Computed values

We ran PBEsol+DMFT on a substitutional germanium impurity at the aluminum site in manganese aluminum boride MAB phase (1 in 5) and found that its maximum long-time d-shell magnetic moment in the paramagnetic phase is 0.480 μB and its maximum equal-time d-shell moment is 1.877 μB.
We ran PBEsol+DMFT on a substitutional ruthenium impurity at the magnesium site in wolframite-type magnesium molybdate (space group P2/c, no. 13) (1 in 4) and found that its maximum long-time d-shell magnetic moment in the paramagnetic phase is 0.033 μB and its maximum equal-time d-shell moment is 1.534 μB.